First-principles data

HBr on an AlN(0001) slab with OH on three out of four top Al atoms and H2O on the others, coverage 1.00 per nm², reacted: split into Br (unbound) and H (on O), 1 Br-H bond opened; HSE06-D3//r²SCAN+rVV10 (remark: not checked against measurements; the slab has an unscreened polarization field; the surface is metastable, as it has a lower form; other products may be lower); reactive chemisorption energy, gas-phase reference (negative = exothermic): -1.22 eV
CoCp(CO)2 adsorbed on W(110), with half a layer of O in threefold hollows (2×1), coverage 0.88 per nm², reacted: split into CoC6H5O (on W) and CO (on W), 1 Co-C bond opened; vdW-DF2 (remark: not checked against measurements; other products may be lower); reactive chemisorption energy, gas-phase reference (negative = exothermic): -0.44 eV
hexafluorobutadiene adsorbed on bare θ-TaN(0001), ending in Ta, coverage 1.12 per nm², reacted: split into C4F3 (on Ta) and 3 × F (on Ta), 3 C-F bonds opened; r²SCAN+rVV10 (remark: this method missed its lab check; the surface is metastable, as it has a lower form; other products may be lower); reactive chemisorption energy, gas-phase reference (negative = exothermic): -14.48 eV
acetylacetone (enol) adsorbed on bare β-Si3N4(10-10), coverage 0.76 per nm², reacted: split into C5H7O2 (on Si) and H (on N), 1 O-H bond opened; RPBE-D3//r²SCAN+rVV10 (remark: not checked against measurements; other products may be lower); reactive chemisorption energy, gas-phase reference (negative = exothermic): -5.17 eV
MoCl5(ads) on clean Ti(0001), coverage 0.84 per nm², reacted: split into MoCl2 (on Ti) and 3 × Cl (on Ti), 3 Mo-Cl bonds opened; rev-vdW-DF2 (remark: the same calculation in r2SCAN+rVV10 missed its lab check; the program warned about an electronic state; other products may be lower); reactive chemisorption energy, gas-phase reference (negative = exothermic): -11.88 eV
H2O2 on C-type (bixbyite) Y2O3(111) after fluorination to 3.1 bridging F per square nanometre, coverage 0.52 per nm², reacted: split into O2H (on Y) and H (on O), 1 O-H bond opened; RPBE-D3//r²SCAN+rVV10 (remark: not checked against measurements; other products may be lower); reactive chemisorption energy, gas-phase reference (negative = exothermic): -1.85 eV
NF3 on wurtzite ZnO(0001) hydroxylated with 5.6 bridging OH per square nanometre, coverage 0.92 per nm², reacted: split into NO (with O from the surface, on O) and 3 × F (on Zn), 3 F-N bonds opened; HSE06-D3//r²SCAN+rVV10 (remark: not checked against measurements; the slab has an unscreened polarization field; other products may be lower); reactive chemisorption energy, gas-phase reference (negative = exothermic): -6.04 eV
ClF3 adsorbed at aminated monoclinic HfO2(001) (bridging NH2: 3.8 nm⁻², bridging OH: 3.8 nm⁻²), coverage 0.95 per nm², reacted: split into FCl (unbound) and 2 × F (on Hf), 2 Cl-F bonds opened; ωB97M-V//r²SCAN+rVV10 (remark: not checked against measurements; the surface is metastable, as it has a lower form; other products may be lower); reactive chemisorption energy, gas-phase reference (negative = exothermic): -4.22 eV
CO on GaN(10-10) with NH2 on all top Ga sites and H on all top N sites, one per site, coverage 1.01 per nm², reacted: CH2NO (with NH2 from the surface, on Ga); r²SCAN+rVV10 (remark: not checked against measurements; other products may be lower); reactive chemisorption energy, gas-phase reference (negative = exothermic): -0.56 eV
InMe3 adsorbed on GaAs(100)-(2×2), ending in As dimers with one H each, coverage 0.78 per nm², reacted: split into InC2H6 (on As) and CH3 (on As), 1 In-C bond opened; rev-vdW-DF2//r²SCAN+rVV10 (remark: not checked against measurements; other products may be lower); reactive chemisorption energy, gas-phase reference (negative = exothermic): -1.55 eV
HBr(ads) on clean Ni(100), coverage 1.04 per nm², reacted: split into Br (on Ni) and H (on Ni), 1 Br-H bond opened; r²SCAN+rVV10 (remark: this method missed its lab check; other products may be lower); reactive chemisorption energy, gas-phase reference (negative = exothermic): -2.93 eV